DFT-HSE06 gives SrAl2S4 [I422, tetragonal] (-0.8% biaxial strain in the (110) plane) a lowest zone-center optical phonon frequency (negative if imaginary) of 61.57 cm⁻¹.
PET-OMAD-S (machine-learned potential) predicts that In3AlAs2Sb2 [P3m1, trigonal] (-1% uniaxial strain along [0001]) has a lowest zone-center optical phonon frequency (negative if imaginary) of 26.41 cm⁻¹.
PET-OMat-S (machine-learned potential) gives SrFeCoSi2 [I-4m2] a lowest zone-center optical phonon frequency (negative if imaginary) of 146.4 cm⁻¹.
PET-OMat-S (machine-learned potential) predicts that Lu2S2Te [Immm, orthorhombic] has a lowest zone-center optical phonon frequency (negative if imaginary) of 34.62 cm⁻¹.